1. tetragonal Ru2ZrGa (P4/mmm, tetragonal): DFT (r2SCAN) electric field gradient (EFG) V_zz at ruthenium nuclei -6.83 ×10²¹ V/m², electric field gradient asymmetry η at the ruthenium nucleus 0.29, magnitude of e²qQ/h at the Ru site 75.9 MHz, highest nuclear quadrupole resonance frequency of ruthenium 22.4 MHz, electric field gradient (EFG) V_zz at zirconium nuclei 0.53 ×10²¹ V/m², electric field gradient asymmetry η at the zirconium nucleus 0.00
2. Ni3Cu (P4/mmm): DFT (r2SCAN) electric field gradient (EFG) V_zz at copper nuclei -0.21 ×10²¹ V/m², electric field gradient asymmetry η at the copper nucleus 0.00, magnitude of e²qQ/h at the Cu site 1.11 MHz, highest nuclear quadrupole resonance frequency of copper 0.554 MHz
3. inverse perovskite Nd3InN: DFT (r2SCAN) electric field gradient (EFG) V_zz at indium nuclei 0.00 ×10²¹ V/m², electric field gradient (EFG) V_zz at nitrogen nuclei 0.00 ×10²¹ V/m²
4. C8H9CoNO6 (P-1): r2SCAN+rVV10 electric field gradient (EFG) V_zz at nitrogen nuclei -6.17 ×10²¹ V/m², electric field gradient asymmetry η at the nitrogen nucleus 0.47, magnitude of e²qQ/h at the N site 3.05 MHz, highest nuclear quadrupole resonance frequency of nitrogen 2.65 MHz, electric field gradient (EFG) V_zz at cobalt nuclei 10.2 ×10²¹ V/m², electric field gradient asymmetry η at the cobalt nucleus 0.82
5. primitive tetragonal YRh4B4: DFT (r2SCAN) electric field gradient (EFG) V_zz at yttrium nuclei -6.31 ×10²¹ V/m², electric field gradient asymmetry η at the yttrium nucleus 0.00, electric field gradient (EFG) V_zz at rhodium nuclei -2.97 ×10²¹ V/m², electric field gradient asymmetry η at the rhodium nucleus 0.55, electric field gradient (EFG) V_zz at boron nuclei -0.42 ×10²¹ V/m², electric field gradient asymmetry η at the boron nucleus 0.51
6. monoclinic ordered Li2Ge0.5Si0.5O3 (C2, monoclinic): DFT (r2SCAN) electric field gradient (EFG) V_zz at germanium nuclei 1.52 ×10²¹ V/m², electric field gradient asymmetry η at the germanium nucleus 0.18, magnitude of e²qQ/h at the Ge site 7.18 MHz, highest nuclear quadrupole resonance frequency of germanium 1.19 MHz, electric field gradient (EFG) V_zz at silicon nuclei -0.38 ×10²¹ V/m², electric field gradient asymmetry η at the silicon nucleus 0.73
7. monoclinic MgCrP2O7 (C2, monoclinic): r2SCAN+U electric field gradient (EFG) V_zz at magnesium nuclei 2.03 ×10²¹ V/m², electric field gradient asymmetry η at the magnesium nucleus 0.22, magnitude of e²qQ/h at the Mg site 9.75 MHz, highest nuclear quadrupole resonance frequency of magnesium 2.90 MHz, electric field gradient (EFG) V_zz at chromium nuclei -5.16 ×10²¹ V/m², electric field gradient asymmetry η at the chromium nucleus 0.10
8. monoclinic Sr2MgReO6 (C2/m, monoclinic): DFT (r2SCAN) electric field gradient (EFG) V_zz at strontium nuclei -1.25 ×10²¹ V/m², electric field gradient asymmetry η at the strontium nucleus 0.89, magnitude of e²qQ/h at the Sr site 9.23 MHz, highest nuclear quadrupole resonance frequency of strontium 1.43 MHz, electric field gradient (EFG) V_zz at magnesium nuclei 0.08 ×10²¹ V/m², electric field gradient asymmetry η at the magnesium nucleus 0.35
9. monoclinic RbY5Po8 (C2/m, monoclinic): r2SCAN+rVV10 electric field gradient (EFG) V_zz at rubidium nuclei 2.23 ×10²¹ V/m², electric field gradient asymmetry η at the rubidium nucleus 0.84, magnitude of e²qQ/h at the Rb site 7.20 MHz, highest nuclear quadrupole resonance frequency of rubidium 4.01 MHz
10. tetragonal YbCr2Si2 (I4/mmm, tetragonal): DFT (r2SCAN) electric field gradient (EFG) V_zz at chromium nuclei 1.28 ×10²¹ V/m², electric field gradient asymmetry η at the chromium nucleus 0.00, magnitude of e²qQ/h at the Cr site 4.66 MHz, highest nuclear quadrupole resonance frequency of chromium 2.33 MHz, electric field gradient (EFG) V_zz at silicon nuclei 1.61 ×10²¹ V/m², electric field gradient asymmetry η at the silicon nucleus 0.06
11. tetragonal ZrNb2N (P4/nmm, tetragonal): DFT (r2SCAN) electric field gradient (EFG) V_zz at zirconium nuclei -6.32 ×10²¹ V/m², electric field gradient asymmetry η at the zirconium nucleus 0.00, magnitude of e²qQ/h at the Zr site 26.9 MHz, highest nuclear quadrupole resonance frequency of zirconium 8.07 MHz, electric field gradient (EFG) V_zz at nitrogen nuclei -1.83 ×10²¹ V/m², electric field gradient asymmetry η at the nitrogen nucleus 0.00
12. monoclinic KCuAu2S2 (C2/m, monoclinic): r2SCAN+rVV10 electric field gradient (EFG) V_zz at potassium nuclei -1.34 ×10²¹ V/m², electric field gradient asymmetry η at the potassium nucleus 0.59, magnitude of e²qQ/h at the K site 1.96 MHz, highest nuclear quadrupole resonance frequency of potassium 1.03 MHz, electric field gradient (EFG) V_zz at copper nuclei -6.98 ×10²¹ V/m², electric field gradient asymmetry η at the copper nucleus 0.19
13. orthorhombic Sc3Se2S (Immm, orthorhombic): DFT (r2SCAN) electric field gradient (EFG) V_zz at selenium nuclei -3.02 ×10²¹ V/m², electric field gradient asymmetry η at the selenium nucleus 0.99, electric field gradient (EFG) V_zz at sulfur nuclei 1.89 ×10²¹ V/m², electric field gradient asymmetry η at the sulfur nucleus 0.52, magnitude of e²qQ/h at the S site 3.18 MHz, highest nuclear quadrupole resonance frequency of sulfur 1.66 MHz
14. monoclinic C12H10CuN2O6 (Cc, monoclinic): r2SCAN+rVV10 electric field gradient (EFG) V_zz at copper nuclei -12.8 ×10²¹ V/m², electric field gradient asymmetry η at the copper nucleus 0.39, magnitude of e²qQ/h at the Cu site 67.9 MHz, highest nuclear quadrupole resonance frequency of copper 34.8 MHz
15. rhombohedral AlCrV2O6 (R3, rhombohedral): r2SCAN+U electric field gradient (EFG) V_zz at aluminum nuclei 0.37 ×10²¹ V/m², electric field gradient asymmetry η at the aluminum nucleus 0.00, magnitude of e²qQ/h at the Al site 1.32 MHz, highest nuclear quadrupole resonance frequency of aluminum 0.397 MHz, electric field gradient (EFG) V_zz at chromium nuclei -0.29 ×10²¹ V/m², electric field gradient asymmetry η at the chromium nucleus 0.00
16. monoclinic Ag2ZnF8 (P21/c, monoclinic): DFT (r2SCAN) electric field gradient (EFG) V_zz at silver nuclei -23.5 ×10²¹ V/m², electric field gradient asymmetry η at the silver nucleus 0.08, electric field gradient (EFG) V_zz at zinc nuclei -2.68 ×10²¹ V/m², electric field gradient asymmetry η at the zinc nucleus 0.19, magnitude of e²qQ/h at the Zn site 7.92 MHz, highest nuclear quadrupole resonance frequency of zinc 2.36 MHz
17. orthorhombic Sr3Sc2In9 (Immm, orthorhombic): DFT (r2SCAN) electric field gradient (EFG) V_zz at scandium nuclei -0.60 ×10²¹ V/m², electric field gradient asymmetry η at the scandium nucleus 0.44, magnitude of e²qQ/h at the Sc site 3.19 MHz, highest nuclear quadrupole resonance frequency of scandium 0.671 MHz
18. monoclinic TaPd2Se3 (P21/m, monoclinic): r2SCAN+rVV10 electric field gradient (EFG) V_zz at tantalum nuclei 5.95 ×10²¹ V/m², electric field gradient asymmetry η at the tantalum nucleus 0.47, magnitude of e²qQ/h at the Ta site 456 MHz, highest nuclear quadrupole resonance frequency of tantalum 95.5 MHz
19. monoclinic NaBaAsS3 (P21/c, monoclinic): r2SCAN+rVV10 electric field gradient (EFG) V_zz at sodium nuclei -1.18 ×10²¹ V/m², electric field gradient asymmetry η at the sodium nucleus 0.77, magnitude of e²qQ/h at the Na site 2.98 MHz, highest nuclear quadrupole resonance frequency of sodium 1.63 MHz, electric field gradient (EFG) V_zz at barium nuclei -2.41 ×10²¹ V/m², electric field gradient asymmetry η at the barium nucleus 0.27
20. monoclinic Rb2Cu(CO3)2 (C2/m, monoclinic): r2SCAN+U electric field gradient (EFG) V_zz at rubidium nuclei 2.74 ×10²¹ V/m², electric field gradient asymmetry η at the rubidium nucleus 0.61, magnitude of e²qQ/h at the Rb site 8.84 MHz, highest nuclear quadrupole resonance frequency of rubidium 4.68 MHz, electric field gradient (EFG) V_zz at copper nuclei -7.39 ×10²¹ V/m², electric field gradient asymmetry η at the copper nucleus 0.03
21. monoclinic U2Re2C3 (C2/m, monoclinic): DFT (r2SCAN) electric field gradient (EFG) V_zz at rhenium nuclei 22.5 ×10²¹ V/m², electric field gradient asymmetry η at the rhenium nucleus 0.83, magnitude of e²qQ/h at the Re site 1056 MHz, highest nuclear quadrupole resonance frequency of rhenium 287 MHz
22. monoclinic LiPb2BiTe4 (P2/m, monoclinic): r2SCAN+rVV10 electric field gradient (EFG) V_zz at lithium nuclei 0.006 ×10²¹ V/m², electric field gradient asymmetry η at the lithium nucleus 0.67, magnitude of e²qQ/h at the Li site 0.0055 MHz, highest nuclear quadrupole resonance frequency of lithium 0.0029 MHz, electric field gradient (EFG) V_zz at bismuth nuclei -12.4 ×10²¹ V/m², electric field gradient asymmetry η at the bismuth nucleus 0.05
23. monoclinic Cu3AsSe2S2 (C2, monoclinic): DFT (r2SCAN) electric field gradient (EFG) V_zz at sulfur nuclei 17.6 ×10²¹ V/m², electric field gradient asymmetry η at the sulfur nucleus 0.12, magnitude of e²qQ/h at the S site 29.5 MHz, highest nuclear quadrupole resonance frequency of sulfur 14.8 MHz
24. orthorhombic Rh2ZnIn2 (Immm, orthorhombic): DFT (r2SCAN) electric field gradient (EFG) V_zz at rhodium nuclei -9.11 ×10²¹ V/m², electric field gradient asymmetry η at the rhodium nucleus 0.08, electric field gradient (EFG) V_zz at zinc nuclei 10.5 ×10²¹ V/m², electric field gradient asymmetry η at the zinc nucleus 0.76, magnitude of e²qQ/h at the Zn site 30.8 MHz, highest nuclear quadrupole resonance frequency of zinc 8.48 MHz